Computed values

At the TASK level, interstitial H near the interface of Al2O3 on As-terminated In0.5Ga0.5As(001) (0.3 Å into the amorphous Al2O3 from interface 2, the lower As-terminated (001) face of In0.5Ga0.5As against Al2O3, bonded to 1 O at charge +1, bonded to 2 Al at charge -1) (remark: one site in one model; one charge is only metastable; includes a wider rearrangement of the stack; the H stays a proton, with its electrons on the stack's own atoms; its depth differs with its charge; the same calculation in HSE06 missed its lab check) shows a transition level above valence band of In0.5Ga0.5As (0/-1) of -0.34 eV.